Simulation summary

optB88-vdW run on gallium niobate in P2/c (remark: doubtful: it includes the strain energy of another functional's geometry) finished: ΔE relative to C2/m = -13.56 meV per atom
r2SCAN+D3(BJ) run on SiSSe in Cmmm finished: ΔE relative to C2/m = 1.42 meV per atom
B3PW91 run on aluminum niobate in F4̄3m (remark: doubtful: it includes the strain energy of another functional's geometry) finished: ΔE relative to C2/m = 19.33 meV per atom
r2SCAN run on lithium peroxide in P6̄m2 finished: ΔE relative to C2/m = 6.52 meV per atom
PBEsol run on In2S3 in C2/c finished: ΔE relative to C2/m = 55.41 meV per atom
r2SCAN+rVV10 run on CsBeAs in P6̄m2 finished: ΔE relative to C2/m = 99.09 meV per atom
r2SCAN run on AgBiO₂ in P2₁/m finished: ΔE relative to C2/m = -37.69 meV per atom